Simulation summary

An O atom (bonded to 2 Ga and 1 Zn; 3.84 Å from the defect) at an O vacancy holding one H (charge -1; as H on metal; the missing O was bonded to 2 Ga and 1 Zn; nearest metals Ga at 1.7 Å, Ga at 1.8 Å, Zn at 3.1 Å, Zn at 3.3 Å and In at 3.4 Å) in low-density a-InGaZnO<sub>4</sub> model with ρ = 5.24 g·cm⁻³ was studied in HSE06 on r²SCAN geometries (remark: such values missed their lab check; a learned potential made the glass; metals trap two of the electrons, and in HSE06 such forms are almost never as stable as charge +1), where its quadrupole coupling C_Q of ¹⁷O equals 5.31 MHz.

Within PBEsol ΔSCF on r²SCAN+rVV10 geometries, an O atom (bonded to Mo, and to Rh of the surface; one of 2 alike) of intact adsorbed MoO2Cl2 on clean Rh(111) (coverage 1.01 per nm²) (remark: not checked against measurements; at best metastable, as a reacted form is lower) is found to have a core-level O 1s binding-energy shift (relative to O bonded to Mo in gaseous MoO2Cl2, after adding the adsorbate-free surface's work function) of -3.05 eV.

Within transition-state theory with Eckart tunneling on PW6B95-D3(BJ)//ωB97X-D3(BJ), the gas-phase silylation Cu(Me-amd) + SiH4 → Cu(SiH3) + HMe-amd (HMe-amd: N,N'-dimethylacetamidine, Me-amd: N,N'-dimethylacetamidinate) (remark: not checked against measurements; overstated, as the saddle lies below the reactants; the pair may be trapped as a complex) is found to have a log10 of the rate constant in cm³ molecule⁻¹ s⁻¹ (100 °C, high-pressure limit) of -12.3, a log10 of the rate constant in cm³ molecule⁻¹ s⁻¹ (200 °C, high-pressure limit) of -12.6, a log10 of the rate constant in cm³ molecule⁻¹ s⁻¹ (300 °C, high-pressure limit) of -12.7 and a log10 of the rate constant in cm³ molecule⁻¹ s⁻¹ (400 °C, high-pressure limit) of -12.8.

the aqueous cleavage of the Hf-O bond of Hf(OH)3-OTi(OH)3 (a cluster model of doped or mixed HfO2) by H2O2 (keeping its O-O bond) (3 further explicit waters, etchant at 1 mol/L, a path on which the metal first binds the new group) was studied in B3LYP-D4/C-PCM (remark: this method missed its lab check; the metal has fewer neighbors than in many solids, so may react far more easily than its film; the metal may hold too few waters; ωB97M-V's barriers on metals are below measured ones; forms with a further bridge, which can be much lower, were left out), where its Gibbs energy rise at 25 °C (between the two points that set ωB97M-V's barrier) equals 62.4 kJ/mol.

NH<sub>2</sub> adsorbed on Ni(111) (0.85 nm² cell) was studied in optB88-vdW//rev-vdW-DF2 (remark: not checked against measurements), where its mean formation energy per adsorbate (9.4 per nm², against NH3(g) and H2(g)) equals -0.25 eV.

Within PBE0-D3(BJ)//ωB97X-D3(BJ), ion-pair production in the gas phase (e + Pb(OH)<sub>2</sub> → Pb(OH)⁺ + OH⁻ + e) (remark: not checked against measurements) is found to have a thermochemical threshold energy at 0 K of 8.73 eV.

wurtzite GaN alloyed with In at 8.33% of the cation sites ((0001) film at +3% biaxial strain, one quasi-random Ga44In4N48 cell) was studied in r²SCAN+rVV10, where its mean Bader charge of Ga equals 1.65 e, its mean Bader charge of In equals 1.57 e and its mean Bader charge of N equals -1.64 e.

Within r²SCAN, interstitial O at the coincidence interface of B20 CoSi(001) with N-terminated TiN(111) (one solute atom per 1.15 nm², matched at 6:15 surface cells, rotated by 0°, TiN strained by 1.5% and -2.4%) (remark: not checked against measurements; an idealized interface, with no sites tried inside the TiN; may not be fully relaxed; the host has moments that may be an artifact; the interface was relaxed in a higher electronic state) is found to have a free-surface segregation energy from an interstitial site in bulk CoSi (negative if bound) (solute on the TiN fracture surface) of -1.94 eV.

Within PBEsol + Boltzmann transport with a constant mean free path, NiLaSi (space group I4<sub>1</sub>md) (r2SCAN structure) (remark: not checked against measurements) is found to have a transverse orbital magnetoresistance Δρ/ρ (averaged over three axes, with field times mean free path at 100 T nm) of 1.1 %, a transverse orbital magnetoresistance Δρ/ρ (averaged over three axes, with field times mean free path at 1000 T nm) of 34 %, a longitudinal orbital magnetoresistance Δρ/ρ (averaged over three axes, with field times mean free path at 100 T nm) of 0.34 % and a longitudinal orbital magnetoresistance Δρ/ρ (averaged over three axes, with field times mean free path at 1000 T nm) of 8.1 %.

Within rev-vdW-DF2 on r²SCAN+rVV10 geometries, a single Ir adatom on suspended graphene with a Stone–Wales (55-77) defect (remark: not checked against measurements; the atom heals the defect; the highest hop lies on one face, not in the crossing) is found to have a barrier to pass through the sheet from where it lands of 2.06 eV.

Within HSE, substitutional F at the O site in a-InGaZnO with In:Ga:Zn = 2:2:1 (mean over sites, Fermi level at the conduction band minimum, against ½F2 and ½O2) (remark: a learned potential made the glass; not checked against measurements; some sites trap no further electrons) is found to have a formation energy (charge +1) of -0.96 eV.

wurtzite Al<sub>0.75</sub>Sc<sub>0.25</sub>N alloyed with La at 16.7% of the cation sites ((0001) film at -3% biaxial strain, one quasi-random Al28Sc12La8N48 cell) was studied in r²SCAN (remark: the same calculation in r2SCAN+rVV10 missed its lab check), where its optical permittivity perpendicular to c equals 5.69 and its optical permittivity along c equals 5.82.

Within ωB97M-V//ωB97X-D3(BJ), the gas-phase dissociation Zr(OH)3⁺ → Zr(OH)2⁺ + OH (remark: not checked against measurements) is found to have a dissociation energy at 0 K of 5.47 eV.

Within GGA-PBEsol, Hf<sub>0.5</sub>Zr<sub>0.5</sub>O<sub>2</sub> in the polar orthorhombic Pca2_1 structure with Nb replacing 12.5% of the cations and 3.12% of the cation sites left empty for charge compensation (stress-free, one quasi-random Zr14Hf13Nb4O64 cell, uniform polarization reversal with oxygen crossing the cation planes, through Pbcm) (remark: not checked against measurements) is found to have a switching barrier of 148.6 meV per formula unit, an energy of the reversed state relative to the start, with the dopants left in place of 1.7 meV per formula unit and a spontaneous polarization (half the charge switched along c) of 66.7 μC/cm².

gaseous CHCl (name: chloromethylene) was studied in binary-encounter-Bethe (BEB) theory on Hartree-Fock orbitals with an ωB97M-V threshold (remark: not checked against measurements; a ground state's spin is unsure), where its electron-impact ionization rate coefficient (Maxwellian electrons, kT = 2 eV) equals 1.5e-16 m³/s, its electron-impact ionization rate coefficient (Maxwellian electrons, kT = 3 eV) equals 1.2e-15 m³/s, its electron-impact ionization rate coefficient (Maxwellian electrons, kT = 5 eV) equals 7.5e-15 m³/s and its electron-impact ionization rate coefficient (Maxwellian electrons, kT = 10 eV) equals 3.8e-14 m³/s.

Within LAK + Boltzmann transport with a constant mean free path, Zr7As4 (space group C2/m) (r2SCAN structure, axes b < c < a) (remark: the same calculation in r2SCAN missed its lab check; so anisotropic that a polycrystal's value can lie far from the mean) is found to have an apparent carrier density from the size of the mean Hall coefficient at 295 K of 3.36 ×10²² cm⁻³ and a Hall mobility at 295 K per nm of mean free path of 0.640 cm²/(V s).

the gas-phase dissociative electron attachment e⁻ + Mo(NtBu)(OH) → Mo(OH)⁻ + NtBu was studied in PBE0-D3(BJ)//ωB97X-D3(BJ) (remark: not checked against measurements), where its thermochemical threshold energy at 0 K equals 4.20 eV.

an As dangling bond (backed by two Ga and one In) with added H near the interface of Al2O3 on In0.5Ga0.5As(110) (1.0 Å into the In0.5Ga0.5As from interface 2, the lower (110) face of In0.5Ga0.5As against Al2O3) was studied in r²SCAN (remark: one site in one model; a lower structure may be missing; not checked against measurements), where its binding energy (positive if bound) relative to a free H atom (charge -1 before and after) equals 1.12 eV, its binding energy (positive if bound) relative to a free H atom (Fermi level at the VBM of In0.5Ga0.5As) equals 2.26 eV, its binding energy (positive if bound) relative to a free H atom (Fermi level at mid-gap of In0.5Ga0.5As) equals 2.16 eV and its binding energy (positive if bound) relative to a free H atom (Fermi level at the CBM of In0.5Ga0.5As) equals 2.07 eV.

Within r²SCAN, the Mg<sub>Hf</sub>–H<sub>i</sub> pair in monoclinic hafnium oxide (space group P2<sub>1</sub>/c) (charge -1, atom: Mg with 7 O at 2.07 to 2.50 Å and 1 H at 2.09 Å, part of the defect) is found to have a Bader charge of Mg (ground state) of 1.71 e.

Zn substituting for Nb at the unstable stacking fault for 1/2[1-11] slip on (110) in niobium (Nb) (space group Im-3m) was studied in r²SCAN, where its Bader charge of Zn (on the site nearest the fault plane) equals -0.72 e, its distance from Zn to its nearest atom (on the site nearest the fault plane) equals 2.787 Å, its Bader charge of Zn (far from the fault) equals -0.72 e, its distance from Zn to its nearest atom (far from the fault) equals 2.864 Å and its relaxation volume (far from the fault) equals -3.6 Å³.

Within GGA-PBEsol, wurtzite Al<sub>0.67</sub>Sc<sub>0.33</sub>N with charge-compensating vacancies on 2.08% of cation sites and 2.08% of N sites (stress-free, one quasi-random Al31Sc16N47 cell, single domain) is found to have an elastic constant C11 of 273 GPa, an elastic constant C12 of 142 GPa, an elastic constant C13 of 122 GPa, an elastic constant C33 of 156 GPa and an elastic constant C44 of 91 GPa.

anatase TiO2 with 4 F for O and 1 Ti vacancy in 8 formula units (lowest arrangement found, stress-free, space group P2, the ideal anatase cell's axes a ≤ b) was studied in GGA-PBEsol (remark: not checked against measurements), where its lattice constant a equals 3.809 Å, its lattice constant b equals 3.809 Å, its lattice constant c equals 9.388 Å, its volume per formula unit equals 34.04 Å³ and its largest deviation of a cell angle from 90° equals 0.4 degrees.

SnHF<sub>2</sub> → SnHF + F (gas phase) was studied in B2GP-PLYP-D3(BJ)//ωB97X-D3(BJ) (remark: not checked against measurements), where its bond dissociation energy at 0 K equals 3.43 eV.

An In atom (neighbours O at 2.10, 2.11, 2.14 and 2.18 Å; nearest metal Zn at 2.81 Å; 2.06 Å from the defect) with the most spin in its sphere at an O vacancy (charge +1; the missing O was bonded to 3 In and 1 Zn; nearest metals Zn at 1.9 Å, In at 2.1 Å, In at 2.4 Å, In at 2.7 Å and Zn at 3.6 Å) in amorphous mixed oxide of indium, gallium and zinc in the atomic proportions 1:1:2 was studied in HSE06 on r²SCAN geometries (remark: a learned potential made the glass; it may ionize in a larger cell; this form is never the stable one in HSE06), where its net s spin on the atom (in its PAW sphere) equals 0.139 electrons, its net p spin on the atom (in its PAW sphere) equals 0.062 electrons and its net d spin on the atom (in its PAW sphere) equals 0.009 electrons.

gaseous BCl3(NMe3) (name: trichloro(trimethylamine)boron) was studied in r²SCAN-D4//ωB97X-D3(BJ) (remark: not checked against measurements; the ion is at best metastable), where its anion vertical detachment energy (the anion is in loosely held pieces) equals 2.00 eV.

A Ga atom (neighbours O at 1.81, 1.81 and 1.83 Å; nearest metal Ga at 3.04 Å; 1.98 Å from the defect) with the most spin in its sphere at an O vacancy (charge +1; the missing O was bonded to 2 In and 1 Ga; nearest metals Ga at 2.0 Å, In at 2.1 Å, In at 2.2 Å, Ga at 3.7 Å and In at 3.7 Å) in amorphous In-Ga oxide (In:Ga = 1:1) was studied in LAK on r²SCAN geometries (remark: a learned potential made the glass; this form is never the stable one in HSE06), where its net s spin on the atom (in its PAW sphere) equals 0.037 electrons, its net p spin on the atom (in its PAW sphere) equals 0.050 electrons and its net d spin on the atom (in its PAW sphere) equals 0.010 electrons.

The reaction MoCl5 → MoCl4* + Cl* at a full inhibitor layer of ethanethiol (bound by EtSH + OH* → C2H5S* + H2O; 4.5 per nm²) on a-Al<sub>2</sub>O<sub>3</sub> (7.2 OH/nm²) (1.11 nm² cell) was studied in optB88-vdW//r²SCAN+rVV10 (remark: not checked against measurements; a surface atom is drawn up, over an unknown barrier; one patch of a glass that a learned potential made; the slab has a lower form), where its reaction energy (from the separated reactants to the adsorbed products) equals -0.43 eV.

Within ωB97M-V//ωB97X-D3(BJ), gaseous TaMeCl2 (name: dichloro(methyl)tantalum) (remark: the singlet is spin-contaminated, so the true gap may differ much; a ground state's spin is unsure) is found to have an electronic energy of the singlet relative to the triplet of -0.02 eV.

Within GGA-PBEsol, a single Pt adatom at a B step (with a triangular microfacet) of Pt(111) is found to have an energy at the step's foot relative to the terrace of -0.984 eV.

The Si<sub>i</sub> defect in aluminum antimonide (AlSb) was studied in HSE (remark: a lower state may be missing; a charge may not be stable; this method missed its lab check on levels), where its emission width at 300 K (hole capture at charge 0) equals 0.30 eV.

An O atom (neighbours Zn at 1.93 Å (which has 4 O), Zn at 1.97 Å (4 O), In at 2.09 Å (5 O); 2.53 Å from the defect) at interstitial H (charge 0; as H on metal; nearest metals Zn at 1.7 Å, In at 2.2 Å, Zn at 2.3 Å, In at 2.6 Å and Zn at 2.9 Å) in amorphous In-Zn-O with In:Zn = 1:1 was studied in r²SCAN (remark: a learned potential made the glass; the structure isn't a minimum in HSE06; this form is never the stable one in HSE06), where its isotropic ¹⁷O hyperfine coupling equals -17.8 MHz, its principal ¹⁷O hyperfine value (smallest in size) equals 1.3 MHz, its principal ¹⁷O hyperfine value (middle in size) equals 1.6 MHz and its principal ¹⁷O hyperfine value (largest in size) equals -56.2 MHz.

Within ωB97M-V//ωB97X-D3(BJ), gaseous tBuNH2 (name: tert-butylamine) is found to have a change in the cation's energy on relaxing from the neutral's geometry of -0.71 eV.